With r²SCAN, we obtain for La2GeSi2 (space group C2/m, monoclinic) a spectral width of the indefinite-permittivity range of 0.00 eV and an average interband contribution to Im(ε) in the 800–2500 nm range of 43.

Calculations on Al2CuRh (space group Cmme, orthorhombic) with r²SCAN yield a spectral width of the indefinite-permittivity range of 0.00 eV and an average interband contribution to Im(ε) in the 800–2500 nm range of 15.

Calculations on MgSb2 (space group Immm, orthorhombic) with r²SCAN+rVV10 yield a spectral width of the indefinite-permittivity range of 0.00 eV and an average interband contribution to Im(ε) in the 800–2500 nm range of 39.

Calculations on Th2Al (space group I4/mcm) with r²SCAN yield a spectral width of the indefinite-permittivity range of 0.00 eV and an average interband contribution to Im(ε) in the 800–2500 nm range of 77.

Calculations on Ga2Mg3 (space group P4/mbm, tetragonal) with r²SCAN yield a spectral width of the indefinite-permittivity range of 0.00 eV and an average interband contribution to Im(ε) in the 800–2500 nm range of 42.

Calculations on In2Zr9Sc (space group P4/mmm, tetragonal) with r²SCAN yield a spectral width of the indefinite-permittivity range of 0.00 eV and an average interband contribution to Im(ε) in the 800–2500 nm range of 55.

With r²SCAN+rVV10, we obtain for ZnTe5 (space group Cmmm, orthorhombic) a spectral width of the indefinite-permittivity range of 0.00 eV and an average interband contribution to Im(ε) in the 800–2500 nm range of 55.

Calculations on Zr3TiPd2 (space group P4mm) with r²SCAN yield a spectral width of the indefinite-permittivity range of 0.00 eV and an average interband contribution to Im(ε) in the 800–2500 nm range of 39.

With r²SCAN, we obtain for Al2InZnY4 (space group R-3m, rhombohedral) a spectral width of the indefinite-permittivity range of 0.00 eV and an average interband contribution to Im(ε) in the 800–2500 nm range of 20.

Calculations on GaAg2BaGe (space group P4/nmm, tetragonal) with r²SCAN yield a spectral width of the indefinite-permittivity range of 0.00 eV and an average interband contribution to Im(ε) in the 800–2500 nm range of 34.

With r²SCAN, we obtain for In2Rh2Mg7 (space group Immm, orthorhombic) a spectral width of the indefinite-permittivity range of 0.00 eV and an average interband contribution to Im(ε) in the 800–2500 nm range of 39.

With r²SCAN, we obtain for Ca2Cu4AlGe3 (space group P-4m2) a spectral width of the indefinite-permittivity range of 0.00 eV and an average interband contribution to Im(ε) in the 800–2500 nm range of 25.

Calculations on Ca3Ag3Ga8 (space group Immm) with r²SCAN yield a spectral width of the indefinite-permittivity range of 0.00 eV and an average interband contribution to Im(ε) in the 800–2500 nm range of 29.

Calculations on SnGa3Ir4Ca2 (space group P-4m2, tetragonal) with r²SCAN yield a spectral width of the indefinite-permittivity range of 0.00 eV and an average interband contribution to Im(ε) in the 800–2500 nm range of 33.

With r²SCAN, we obtain for RhCrNb6 (space group I4/mmm, tetragonal) a spectral width of the indefinite-permittivity range of 0.00 eV and an average interband contribution to Im(ε) in the 800–2500 nm range of 67.

With r²SCAN, we obtain for Cu2Ge (space group Pnma, orthorhombic) a spectral width of the indefinite-permittivity range of 0.00 eV and an average interband contribution to Im(ε) in the 800–2500 nm range of 55.